formula & system & functional & remark & binding energy E$_b$ of the fluorine 1s level with respect to the vacuum level of the surface without adsorbates (calibrated to one measured line) [eV] \\
\hline
a-SiO$_2$ with OH coverage of 4.1 nm⁻² & F atom (bonded to Ti; accepting an H bond from O; one of 4 alike) of intact adsorbed TiF4, coverage 0.69 per nm² & PBEsol ΔSCF on r2SCAN+rVV10 geometries & its lab check passed, but had no case like this; one small patch, and a learned potential made the glass; the surface is metastable, as it has a lower form & 690.47 \\
a-HfO$_2$ with OH coverage of 6.7 nm⁻² & F atom (bonded to Hf, and to Hf of the surface; one of 3 alike) of intact adsorbed HfF4, coverage 0.84 per nm² & HSE06 ΔSCF on r2SCAN+rVV10 geometries & its lab check passed, but had no case like this; one small patch, and a learned potential made the glass & 689.30 \\